Computed values

gaseous AlMe(OH)2⁻, doublet, anion of: dihydroxo(methyl)aluminium by ωB97X-D3(BJ) (remark: the ion is at best metastable) → Hirshfeld charge on the Al atom 0.08 e, Hirshfeld charge on the methyl ligand -0.34 e, least positive Hirshfeld charge on one hydroxo ligand -0.38 e, most positive Hirshfeld charge on one hydroxo ligand -0.35 e, Hirshfeld spin population on the Al atom 0.75, Hirshfeld spin population on the methyl ligand 0.10
gaseous AlHCl, name: chlorohydridoaluminium by ωB97X-D3(BJ) → Hirshfeld charge on the Al atom 0.37 e, Hirshfeld charge on the H atom -0.14 e, Hirshfeld charge on the Cl atom -0.23 e, Hirshfeld spin population on the Al atom 0.79, Hirshfeld spin population on the H atom 0.13, Hirshfeld spin population on the Cl atom 0.08